1. low-density amorphous InGaZnO4 (4.75 g/cm³), O atom (bonded to 1 In and 2 Zn; 2.91 Å from the defect) at interstitial H (charge -1; as H on metal; nearest metals Ga at 1.7 Å, Zn at 1.7 Å, Zn at 3.4 Å, In at 3.6 Å and Zn at 3.6 Å): HSE06 on r2SCAN geometries (remark: such values missed their lab check; a learned potential made the glass; usually not the lowest form at this charge) ¹⁷O quadrupolar coupling constant C_Q 5.27 MHz